Simulation summary

At the r2SCAN level, 4H-SiC (P63mc) with Ti on 2.78% of the C sites (1.3×10²¹ cm⁻³) (periodic array of neutral dopants, site beside 4 Si (quasi-cubic), at the undoped r2SCAN lattice, site symmetry m, no spin-orbit coupling) (remark: not checked against measurements) shows a computed mean energy of the lowest impurity band in the gap (above the valence band edge) of 1.02 eV, a computed bottom of the lowest impurity band in the gap (above the valence band edge) of 0.90 eV, a computed top of the lowest impurity band in the gap (above the valence band edge) of 1.12 eV, a filling of the lowest impurity band in the gap of 100 %, a share on Ti of the lowest impurity band in the gap of 44 % and a share on Ti's neighbors of the lowest impurity band in the gap of 25 %.